Computed values

## the gas-phase silylation SnCl2 + Si2Cl6 → Sn(SiCl3)Cl + SiCl4
ωB97X-D3(BJ) results
length of the newly formed Sn–Si bond in the first product: 2.61 Å
first-product Mayer bond order for the newly created Sn–Si bond: 0.89
q_Hirshfeld(Sn) in product 1: 0.38 e
interatomic distance R(Si-Cl) of the newly created bond in the second product: 2.02 Å
MBO of the newly formed Si–Cl bond in product 2: 1.25
Hirshfeld partial charge q(Si) in the second product: 0.34 e

## zircon-type ZrSiO4, vacant silicon site (Va_Si), net spin 0 μB at charge -2 and 1 μB at charge -3, in a metastable form at charge -3
DD-r²SCAN results
remark: one charge is never the lowest (negative U); such values missed their lab check
vertical transition energy for radiative electron capture, initial charge state -2: 0.33 eV
vertical defect-to-conduction-band transition energy, initial charge -3: 2.34 eV
vertical emission energy for radiative hole capture at charge state -3: 5.34 eV
vertical excitation energy from the VBM to the defect level, initial charge state -2: 7.35 eV

## gallium nitride GaN, tin–hydrogen complex (Sn_Ga–H_i), net spin 0 μB at charge +2 and 1 μB at charge +1, in a metastable form at charge +2
HISS results
remark: one charge is never the lowest (negative U); the pair isn't bound at some charges; from an extrapolated curve; such values missed their lab check
lattice relaxation energy in charge state +1, starting from the relaxed structure of charge state +2: 1.81 eV

## Be-substituted GaSb (F-43m, Ga-site dopant fraction 6.25%, dopant concentration 1.1×10²¹ cm⁻³), periodic array of neutral dopants, at the undoped r2SCAN+rVV10 lattice, no spin-orbit coupling
TASK on r²SCAN geometries results
remark: the same calculation in HSE06 missed its lab check
band-filling shift of the absorption edge for as many holes in the rigid bands of the dopant-free host: 0.732 eV
optical effective mass of the undoped host at the same hole concentration in the rigid-band approximation: 0.334 m₀
unscreened ħω_p (undoped host, rigid bands, same hole concentration): 2.13 eV

## amorphous In-Ga-Zn oxide (In:Ga:Zn = 4:1:1), In atom (bonded to 5 O; to 6 O without the defect; 2.60 Å from the defect) at interstitial H (charge +1; as a hydroxyl; nearest metals Ga at 2.6 Å, In at 2.6 Å, In at 2.8 Å, In at 3.0 Å and In at 3.3 Å)
LAK on r²SCAN geometries results
remark: such values missed their lab check, which had only other elements; a learned potential made the glass; the structure isn't a minimum in HSE06; includes a lasting rearrangement of the glass
¹¹⁵In quadrupole coupling C_Q (eQV_zz/h): -125 MHz

## H at an interstitial site in amorphous In-Hf oxide (In:Hf = 5:1 at. ratio), 155-atom sample no. 4
HISS + transition-state theory with r²SCAN prefactors results
remark: a learned potential made the glass; the activation energy is too high, to judge by measurements on In-Ga-Zn oxides
activation energy for defect diffusion (charge +1, 100–400 °C): 1.46 eV
log10 of the diffusion prefactor in cm²/s (charge +1, 100 to 400 °C): -0.8

## Co substituting for Al at the Σ5 (310)[001] symmetric tilt grain boundary in L12 Al3Sc, 1.89 solute atoms per nm²
PBEsol + Landauer transport results
remark: the same calculation in r2SCAN missed its lab check on pure metals' clean boundaries; may not be converged
Δγ_GB (specific resistance change from the clean GB): 0.080 fΩ m²
specific resistance: 1.84 fΩ m²
mean reflection coefficient for electrons: 51.7 %
ballistic Landauer conductance per unit area: 0.2806 ×10¹⁵ S/m²

## glassy InGaZnO4, O atom (neighbours In at 2.06 Å (which has 4 O), In at 2.07 Å (4 O), In at 2.17 Å (6 O); 2.48 Å from the defect) at an O vacancy (charge +2; the missing O was bonded to 3 In; nearest metals In at 2.1 Å, In at 2.2 Å, In at 2.4 Å, Ga at 3.2 Å and In at 3.3 Å)
DFT-r2SCAN results
remark: such values missed their lab check; a learned potential made the glass
nuclear quadrupole coupling constant C_Q of ¹⁷O: 6.86 MHz
electric-field-gradient (EFG) asymmetry η: 0.21

## 3C-SiC (F-43m) with V on 3.12% of the C sites (1.5×10²¹ cm⁻³), periodic array of neutral dopants, at the undoped r2SCAN lattice, site symmetry 3m, no spin-orbit coupling
TASK on r²SCAN geometries results
remark: not checked against measurements; the conduction band edge is ill-defined
doping-induced shift of the lowest sublevel of the split conduction band edge (majority spin): -0.854 eV
share of spectral weight held by the lowest level resulting from the splitting of the majority-spin CBM: 15 %
majority-spin energy shift due to doping of the second-lowest-lying level of the split conduction band bottom: -0.748 eV
spectral weight of the second-lowest level into which the conduction band edge splits, majority spin: 32 %
energy shift with doping of the third-lowest level split from the conduction band edge (majority spin): 0.540 eV
majority-spin spectral weight of the third-lowest level of the split bottom of the conduction band: 32 %

## interstitially incorporated Mg in amorphous La2O3, charge +2, mean over cells
HSE06 on r²SCAN geometries results
remark: not checked against measurements; a learned potential made the glass; may be too low, as a lower state was found; a lower path may be missing
diffusion barrier for 10 Å of travel starting at the global-minimum site: 3.31 eV

## m-ZrO2, niobium–fluorine complex (Nb_Zr–F_i), charge -1, spin 1/2, about C1 symmetry, nucleus: O with 3 Zr at 2.16 to 2.24 Å and 1 Nb at 2.24 Å, 2.24 Å from the atom with the most spin
r²SCAN on HSE06 geometries results
nuclear quadrupole coupling constant of ¹⁷O: 0.35 MHz
∫(ρ↑ − ρ↓) dV over the atom's Voronoi cell: 0.025 electrons

## N on O's site in amorphous Ga-Zn oxide (Ga:Zn = 1:2), at an O site originally bonded to Ga at 1.85 Å, Zn at 2.01 Å, Zn at 2.01 Å, Zn at 2.10 Å
HISS results
remark: a learned potential made the glass; not checked against measurements, and a related check on crystals missed; one site in one model; may include the glass's own relaxation
(+1/-1) defect level below the bottom of the conduction band: 2.07 eV
(+1/-1) defect level above the top of the valence band: 1.63 eV

## bare β-Si3N4(10-10), surface Si atom (bonded to 3 N, and to N of the adsorbate; 0.4 Å above the adsorbate-free surface's top heavy atom) beside intact adsorbed SiMe3(NMe2), coverage 0.76 per nm²
r²SCAN on r²SCAN+rVV10 geometries results
remark: a bond of the surface opens
initial-state Bader charge of Si (no core hole): 3.08 e
net Bader charge of the core-ionized silicon atom, core-hole charge included: 3.04 e

## the reaction MoCp(CO)2(NO)* + O* → Mo(cyclo[CCHCHCHCH])(CO)2(NO)* + OH* on Mo(321) precovered with 10.8 O per nm², 1.67 nm² cell
RPBE//rev-vdW-DF2 results
activation energy E_a (reference: reactants adsorbed separately): 2.64 eV

## GeSe2 with an amorphous structure, one HF molecule, at one cell's bottleneck, centred 2.07 Å from the nearest atom of the undisturbed glass, closest contact H to Se 2.05 Å
PBE0-D3(BJ) on r²SCAN+rVV10 geometries results
remark: not checked against measurements; a learned potential made the glass; a lower path may be missing
activation energy of permeability (peak of the lowest-barrier path across the glass, gas-phase reference): 0.19 eV
diffusion activation energy E_D (maximum along the most favourable pathway through the glass, measured from the most stable site): 0.58 eV

## 2-atom Pd cluster on the bare GaAs(110) surface, lowest form found, unreacted with the surface
r²SCAN+rVV10 results
remark: this method missed its lab check; an atom lies within the surface; this method wrongly makes the bulk metal magnetic
excess energy per atom relative to the bulk metal: 0.62 eV

## reaction Pt(CH3)2(cod)(g) + 10 NH3(g) → Pt(s) + 10 HCN(g) + 19 H2(g), cod: 1,5-cyclooctadiene
CCSD(T) with measured sublimation enthalpies results
reaction enthalpy at 298 K: 17.05 eV

## antipolar orthorhombic Pbca HfO2 with an yttrium cation fraction of 6.25% and a compensating oxygen-vacancy concentration of 1.56% of O sites, clamped to the polar phase's (001) plane at 0% biaxial strain, in its own lowest orientation, one quasi-random Hf30Y2O63 cell
r²SCAN+rVV10 results
remark: not checked against measurements
energy relative to the polar orthorhombic Pca2_1 film: -14.6 meV per formula unit

## Zn2SnO4 (P4122) with Al on 6.25% of the Zn sites (1.5×10²¹ cm⁻³), periodic array of neutral dopants, site beside 6 O, at the undoped r2SCAN lattice, site symmetry 2, no spin-orbit coupling
LAK on r²SCAN geometries results
remark: not checked against measurements
shift of the valence band maximum on doping, referenced to the host atomic cores: -0.082 eV
unfolded spectral weight of the valence band maximum: 87 %
atom-projected weight of Al at the valence band edge E_V: 0.1 %
host-core-aligned shift of the conduction band minimum (CBM) with doping: -0.081 eV
unfolded weight at the conduction band edge E_c: 100 %
Al contribution to the conduction band minimum: 1.1 %

## hydroxyl-covered monoclinic HfO2(-111) with OH densities of 2.3 nm⁻² (terminal) and 2.3 nm⁻² (bridging), surface Hf atom (bonded to 6 O, and to N of the adsorbate; 1.8 Å below the adsorbate-free surface's top heavy atom; one of 2 alike) beside the adsorbed product of the step O-H* + Sb(NMe2)3 → O-Sb(NMe2)2* + HNMe2, coverage 0.76 per nm²
PBEsol ΔSCF on r²SCAN+rVV10 geometries results
remark: its lab check passed, but had no case like this; the product may have lower forms; less sure, as electrons probably drifted into a level that the hole pulls down; less sure for a transition metal in a compound
hafnium 4f7/2 core-electron binding energy shift (ΔCEBE) from the same level in the substrate: 0.03 eV

## reaction Ru(acac)2(CO)2* + O* → Ru(acac)(CO)2* + CH3C(O)2CHC(CH3)O* on Ru(10-15) precovered with 5.9 O per nm², 1.69 nm² cell, acac: acetylacetonate
rev-vdW-DF2 results
remark: this method missed its lab check on clean surfaces' barriers; the layer rearranges into a higher form than its reference, and a lower one may exist; the barrier may be too high, as the path starts above the reactants' lowest state; the saddle has no imaginary mode on a rigid slab; the search may have missed a lower arrangement of the layer; DFT didn't follow the whole path
activation energy E_a (reference: reactants adsorbed separately): 2.26 eV

## amorphous indium-gallium oxide (1:2 In:Ga), O atom (bonded to 1 In and 2 Ga; 3.85 Å from the defect) at an O vacancy (charge +2; the missing O was bonded to 2 In and 1 Ga; nearest metals In at 2.1 Å, Ga at 2.2 Å, In at 2.5 Å, In at 2.9 Å and In at 3.1 Å)
DFT-r2SCAN results
remark: such values missed their lab check; a learned potential made the glass; includes a lasting rearrangement of the glass
nuclear quadrupole coupling constant C_Q of ¹⁷O: 4.06 MHz
electric-field-gradient (EFG) asymmetry η: 0.51

## transition state of the gas-phase ligand exchange Rh(acac)(cod) + Al(CH3)2Cl → Rh(cod)Cl + Al(acac)(CH3)2, singlet path, step 2 of 2; acac: acetylacetonate, cod: 1,5-cyclooctadiene
ωB97X-D3(BJ) results
r(Al–O) for the bond made in the reaction: 1.87 Å
Mayer bond order of the Al–O bond formed in the reaction: 0.70

## substitutional Co on the Al site of the Σ9(221)[1-10] symmetric tilt grain boundary in CsCl-type NiAl, 4.06 solute atoms per nm²
PBEsol + Landauer transport results
remark: the same calculation in r2SCAN missed its lab check on pure metals' clean boundaries; a lower structure may exist; the functionals differ widely on the added resistance; what a magnetic solute adds depends strongly on the functional; may not be converged
specific resistance of the spin-up channel: 2.26 fΩ m²
spin-down specific resistance: 2.27 fΩ m²